First-principles data

compound & space group & case & method & remark & result \\
\hline
the gas-phase ion-pair formation e⁻ + TaF5(OH2) → TaF5⁻ + H2O⁺ + e⁻ & - & - & r2SCAN-D4//ωB97X-D3(BJ) & not checked against measurements & thermochemical reaction threshold ΔE(0 K) 12.21 eV \\
gaseous YMe3 & - & name: trimethylyttrium & CCSD(T)//ωB97X-D3(BJ) & not checked against measurements & VIE 8.57 eV; ionization energy (adiabatic) 7.83 eV; vertical electron affinity (VEA) 0.70 eV; electron affinity E(optimized neutral) − E(optimized anion) 0.86 eV; vertical detachment energy of the anion 0.93 eV \\
amorphous InGaZnO_x (In/Ga/Zn molar ratio 1/1/2) & - & O atom (bonded to 1 In and 3 Zn; 3.37 Å from the defect) at interstitial H (charge -1; as H on metal; nearest metals Zn at 1.7 Å, Ga at 1.7 Å, Zn at 2.9 Å, Zn at 3.0 Å and In at 3.3 Å) & r2SCAN & such values missed their lab check; a learned potential made the glass; usually not the lowest form at this charge; includes a lasting rearrangement of the glass; the sign means little, as η is near 1 & ¹⁷O NMR quadrupolar coupling parameter C_Q -2.09 MHz; η (EFG) 0.96 \\
gas-phase ion-pair formation e⁻ + Mo(PMe3)2 → Mo(PMe3)⁻ + PMe3⁺ + e⁻ & - & - & B2GP-PLYP-D3(BJ)//ωB97X-D3(BJ) & not checked against measurements; spin-contaminated; an electronic state is unsure & thermochemical reaction threshold ΔE(0 K) 8.90 eV \\
fluorinated ($\bar{1}$11) surface of monoclinic HfO$_2$ with 18.3 F atoms per nm² & - & reaction Hf* + F* + Hacnac(g) → Hf(acnac)* + HF(g) (acnac = 4-iminopent-2-en-2-olate) at a top Hf atom (originally bonded to already come out onto the surface, 6.3 Å from its site, and has 6 F), rebuilt surface structure, A$_{cell}$ = 1.31 nm² & HSE06-D3(BJ)//r2SCAN+rVV10 & not checked against measurements; the surface has many rebuilt forms, and lower ones may exist; the surface is metastable, as it has a lower form & reaction energy of ligand uptake -0.81 eV \\
Gd-substituted polar orthorhombic HfO$_2$ with Gd on 6.25% of cation sites and 1.56% of the O sites vacant to compensate it & - & mechanically free, single SQS configuration Hf$_{30}$Gd$_2$O$_{63}$, uniform polarization flip, spacer layers turn polar and polar layers turn into spacers & PBEsol & not checked against measurements; another path to the same state is lower & energy barrier to polarisation reversal, ΔE$_b$ 89.9 meV per formula unit \\
Al(Me-amd)(CH3)2 adsorbed on Al-terminated RuAl(100) & - & Me-amd: N,N'-dimethylacetamidinate & RPBE//rev-vdW-DF2 & the same calculation in rev-vdW-DF2 missed its lab check & adsorption energy ΔE$_{ads}$ (exothermic negative) 0.04 eV; formation energy relative to Al(s), CH$_4$(g), NH$_3$(g) and H$_2$(g) 5.67 eV \\
dissociation of adsorbed Ta(CH$_2$)(CH$_3$)$_2$Cl$_2$ into adsorbed Ta(CH$_3$)$_2$Cl$_2$ and CH$_2$ on the Si-terminated TaSi$_2$(10$\bar{1}$2) surface & - & - & harmonic transition-state theory on rev-vdW-DF2 & this method missed its lab check on barriers; the surface itself rearranges; the barrier may be far too high, as the path may not begin at the reactant's lowest pose & log10 of the site-normalized backward rate constant in s⁻¹ at unit coverages, 300 °C 2.7 \\
dissociation of adsorbed SiI$_3$N(CH$_3$)$_2$ into adsorbed SiI$_2$N(CH$_3$)$_2$ and adsorbed I on the Si-terminated (021) surface of C49-TiSi$_2$ (indexed with a < c < b) & - & - & optB88-vdW//rev-vdW-DF2 & the same calculation in rev-vdW-DF2 missed its lab check & intrinsic activation energy of the surface step, from the adsorbed reactant 0.28 eV; saddle-point energy with respect to the gaseous reactant -0.69 eV \\
the aqueous conversion of [Cu(C3H6NO2)(H2O)] (distorted T-shaped, singlet, ligand bound by 1 amine N and 1 carboxyl O) to [Cu(C3H6NO2)(H2O)2] (T-shaped, singlet, ligand bound by 1 amine N) & - & balanced by liquid water; ligand, in any protonation state: L-alaninate & PBE0-D3(BJ)/SMD//B3LYP-D4 with no outer waters & not checked against measurements & change in standard Gibbs free energy at 25 °C 14.7 kJ/mol \\
BH overlayer on Mo(111) & - & surface cell area 1.2 nm² & RPBE//rev-vdW-DF2 & - & ΔE$_f$ per adsorbate at 0.8 nm^-2 vs. BH$_3$(g) and H$_2$(g), mean -1.50 eV; ΔE$_f$ per adsorbate at 5.8 nm^-2 vs. BH$_3$(g) and H$_2$(g), mean -1.92 eV; ΔE$_f$ per adsorbate at 8.3 nm^-2 vs. BH$_3$(g) and H$_2$(g), mean -1.88 eV; ΔE$_f$ per adsorbate at 11.6 nm^-2 vs. BH$_3$(g) and H$_2$(g), mean -1.81 eV; ΔE$_f$ per adsorbate at 14.1 nm^-2 vs. BH$_3$(g) and H$_2$(g), mean -1.65 eV; ΔE$_f$ per adsorbate at 17.5 nm^-2 vs. BH$_3$(g) and H$_2$(g), mean -1.53 eV \\
gas-phase ion-pair formation e⁻ + GaMe3 → GaMe2⁺ + CH3⁻ + e⁻ & - & - & r2SCAN-D4//ωB97X-D3(BJ) & not checked against measurements & thermochemical reaction threshold ΔE(0 K) 9.11 eV \\
gas-phase dipolar dissociation e⁻ + Mo(CO)(PH$_3$) → Mo(CO)⁻ + PH$_3$⁺ + e⁻ & - & - & B2GP-PLYP-D3(BJ)//ωB97X-D3(BJ) & not checked against measurements; a ground state's spin is unsure; the neutral has a lower form & thermochemical reaction threshold ΔE(0 K) 10.42 eV \\
clean W(110) & - & reaction [S]* + Hf(MeCp)2Me(OMe) → Me* + [S]Hf(MeCp)2(OMe)* (Hf(MeCp)2Me(OMe) = methoxo(methyl)bis(methylcyclopentadienyl)hafnium) at a full inhibitor layer of butanethiol (bound by BuSH → C4H9* + S* + ½ H2; 2.7 per nm²), 1.48 nm² periodic slab, gas held at 10 Pa & transition-state theory on rev-vdW-DF2//r2SCAN+rVV10 & not checked against measurements; from a constrained structure, not a true saddle; with estimated vibrations & lg(k/s⁻¹) for the reaction starting from the adsorbed state, 250 °C -1.9 \\
CN adsorbed on the Ru(10$\bar{1}$5) surface & - & - & rev-vdW-DF2 & this method missed its lab check & formation energy taking CH$_4$(g), NH$_3$(g) and H$_2$(g) as reference states 0.75 eV \\
beta-trisilicon tetranitride & - & Ti$_{\mathrm{i}}$, charge 0, spin 1, about Ci symmetry, nucleus: Si with 4 N at 1.72 to 1.75 Å, 2.8 Å from the atom with the most spin, mean of 2 alike & r2SCAN on HSE06 geometries & this charge is never the stable one; the isotropic part lacks core polarization & isotropic HFCC of ²⁹Si -1.82 MHz; axial spin-dipolar term b of the ²⁹Si A-tensor (A∥ = a$_{iso}$ + 2b) -1.26 MHz \\
diamond (carbon) & - & Al$_{\mathrm{i}}$ & r2SCAN & the spin is unsure; a lower state may be missing & on-site magnetic moment of Al in the +2 charge state, integrated over the PAW sphere 0.00 Bohr magnetons; on-site magnetic moment of Al in the 0 charge state, integrated over the PAW sphere 0.02 Bohr magnetons; on-site magnetic moment of Al in the -2 charge state, integrated over the PAW sphere 0.01 Bohr magnetons \\
hexafluorobutadiene adsorbed on hydroxylated anatase TiO2(001), with 4.7 terminal OH per nm² & - & adsorbed without dissociation, 0.78/nm² & RPBE-D3//r2SCAN+rVV10 & not checked against measurements; the real surface's reconstruction is left out & adsorbate binding energy E$_b$ (more negative = stronger binding) -0.44 eV \\
H_i in a-Ga-Zn-O (Ga:Zn = 1:2) & - & number of atoms: 156, sample index: 5, Fermi level: CBM, reference: ½H$_2$ & HSE06 & a learned potential made the glass; not checked against measurements; includes a lasting rearrangement of the glass & lowest formation energy over all sites for a hydroxyl next to two trapped electrons at charge -1 -0.46 eV \\
AlNb$_2$C MAX phase & P6$_3$/mmc, no. 194 & - & PBEsol & not checked against measurements & electron-phonon coupling parameter 0.347; λ$_{tr}$ along the a axis 0.361; transport electron-phonon coupling constant λ$_{tr}$ along c 0.338; logarithmic average phonon frequency ω$_{log}$ 26.5 meV \\
clean Ir(111) & - & C atom (in C4MoO4; bonded to O and Mo, and to Ir of the surface) of reacted Mo(CO)6 (split into C4MoO4 (on Ir) and 2 × CO (on Ir)), coverage 0.98 × 10¹⁴ cm⁻² & PBEsol ΔSCF on r2SCAN+rVV10 geometries & not checked against measurements; other products may be lower & C 1s core-level shift (work function of the adsorbate-free surface added) with respect to C bound to O and Mo in gaseous molybdenum hexacarbonyl -2.26 eV \\
hydroxylated wurtzite ZnO(0001) (5.6 bridging OH/nm²) & - & O atom (bonded to Mo) of intact adsorbed MoO2Cl2, coverage 0.92 × 10¹⁴ cm⁻² & r2SCAN on r2SCAN+rVV10 geometries & the slab has an unscreened polarization field; partly dissociated, with a bond stretched by over 18%; a bond of the surface opens; less sure, as electrons probably drifted into a level that the hole pulls down & q$_{Bader}$(O) with the core hole (hole charge included) -0.49 e; increase in the adsorbate's Bader electron population with the core hole (an overestimate of the charge transfer) 0.38 \\
amorphous In-Ga-O with In:Ga = 1:5 & - & Ga atom (with a share of the trapped electrons; neighbours O at 1.92, 1.96, 2.03 and 2.18 Å; nearest metal Ga at 2.48 Å; 4.47 Å from the defect) at interstitial H (charge -1; as a hydroxyl; nearest metals Ga at 2.4 Å, Ga at 2.4 Å, In at 2.5 Å, In at 2.6 Å and Ga at 3.0 Å) & LAK on r2SCAN geometries & such values missed their lab check; a learned potential made the glass; metals trap two of the electrons, and in HSE06 such forms are almost never as stable as charge +1 & ⁷¹Ga quadrupolar coupling constant C_Q -25.3 MHz; η (EFG) 0.79 \\
wurtzite-type AlN with boron substituted on 4.17% and gadolinium on 4.17% of the cation sites & - & fully relaxed, single Al$_{44}$B$_2$Gd$_2$N$_{48}$ SQS & r2SCAN+rVV10 & - & effective number of nearest neighbors of N 3.8; average bond length of N 1.878 angstrom \\